Calculated properties

## Cu6TaNbS8 (P-4m2)
hybrid DFT (HSE06) results
computed bandgap: 2.68 eV

## TaPt (P4/mmm)
DFT (r2SCAN) results
computed bandgap: 0.00 eV
experiment: TaPt (phase not stated): band gap 0 eV (a metal, no gap)